formula & case & theory & remark & shortest Ti-O bond distance [Å] & d$_{max}$(Ti–O) [Å] & distance from surface Ti to the bonded O atom of the adsorbate [Å] \\
\hline
TiO$_2$(001) (anatase, hydroxylated, terminal OH at 4.7 nm⁻²) & surface Ti atom (bonded to 5 O, and to O of the adsorbate; 1.5 Å below the adsorbate-free surface's top heavy atom) beside the adsorbed product of the step O-H* + Ti(OMe)4 → O-Ti(OMe)3* + MeOH, coverage 0.78 per nm² & r²SCAN+rVV10 & the real surface's full reconstruction is left out; the product may have lower forms & 1.91 & 2.01 & 2.01 \\